Computed values

DFT-r2SCAN gives HfO₅Y₂ [C2/c] a r2SCAN gap without the coupling of 5.16 eV.
DFT-r2SCAN predicts that Sr2ZnGa4Al3 [P-4m2] has a mean interband ε2 from 800 to 2500 nm of 22.
DFT-r2SCAN predicts that CrTi [P2₁/m] has a states at the Fermi level per eV per atom of its element (Ti 3d) of 0.63 and a states at the Fermi level per eV per atom of its element (Cr 3d) of 0.48.
DFT-r2SCAN predicts that NASICON-type rubidium zirconium phosphate has an energy above hull of 0.0 meV/atom, a cohesive energy of 6.10 eV/atom and a density of 3.42 g/cm³. Experimentally, it has a density of 3.48 g/cm³ (single crystal, X-ray density, X-ray diffraction).
DFT-HSE06 predicts that Sr6(BP4O16)(PO4) [I-4c2] has a calculated band gap of 6.6 eV.
DFT-r2SCAN predicts that CdSeO₄·H₂O [P2₁/c] has an electron mass (at 13° from the normal to the bc plane) of 0.42 m_e, an electron mass (along b) of 0.43 m_e and an electron mass (at 13° from c) of 0.49 m_e.
DFT-r2SCAN predicts that Ce₃Pd₂₀Si₆ [Fm3̄m] has a formation energy of -0.8 eV per atom.
DFT-r2SCAN predicts that Fe₃Ni₂Pd [Cmmm] has a field gradient Vzz (Ni) of -0.22 ×10²¹ V/m², a field gradient's asymmetry (Ni) of 0.33, a quadrupole coupling size (Ni) of 0.848 MHz, a highest NQR line (Ni) of 0.431 MHz, a field gradient Vzz (Pd) of 0.41 ×10²¹ V/m² and a field gradient's asymmetry (Pd) of 0.67.
DFT-r2SCAN predicts that Co3Ni [Cmmm] has a nearest neighbours (Co–Co) of 2.47 Å and a nearest neighbours (Co–Ni) of 2.47 Å.
DFT-r2SCAN gives CeAcSbO2 [I4mm] a field gradient Vzz (O) of -1.31 ×10²¹ V/m², a field gradient's asymmetry (O) of 0.13, a quadrupole coupling size (O) of 0.811 MHz and a highest NQR line (O) of 0.242 MHz.
DFT-r2SCAN predicts that CuF₆KRh [Imma] has a distance to the next valence band of its spin of 0.23 eV.
DFT-r2SCAN gives Ag₈Ca₃Zn₃ [Immm] a plasma frequency of 4.95 eV, a rms Fermi velocity of 6.85 ×10⁵ m/s, a resistivity times mean free path of 15.0 ×10⁻¹⁶ Ω m², a lowest plasma frequency of 4.57 eV, a highest plasma frequency of 5.56 eV and a resistivity times mean free path along best axis of 12.5 ×10⁻¹⁶ Ω m².
DFT-r2SCAN predicts that InSrY [P4/nmm] has an electrons per atom (filled shells, Y 4d) of 1.9, a band centre from the Fermi level (filled shells, Y 4d) of -1.35 eV, an electrons per atom (filled shells, In 5s) of 1.4, a band centre from the Fermi level (filled shells, In 5s) of -5.35 eV, an electrons per atom (filled shells, In 5p) of 3.2 and a band centre from the Fermi level (filled shells, In 5p) of -1.11 eV.
DFT-r2SCAN predicts that CuAl [I41/amd] has an interband ε2 (3 eV) of 11 and an interband ε2 (5 eV) of 7.2.
DFT-r2SCAN gives BaMgSr₂ [I4/mmm] (remark: metallic, and in good metals electrons carry most of the heat) a bulk over shear modulus of 1.50, a longitudinal sound speed of 2.99 km/s, a transverse sound speed of 1.77 km/s, a mean sound speed of 1.96 km/s, a Debye temperature of 160 K and a minimum lattice thermal conductivity of 0.27 W/(m K).
DFT-r2SCAN predicts that HfP₆Y₅ [C2/m] has a reflectance (450 nm) of 37 %, a reflectance (550 nm) of 37 %, a reflectance (633 nm) of 37 % and a reflectance (650 nm) of 36 %.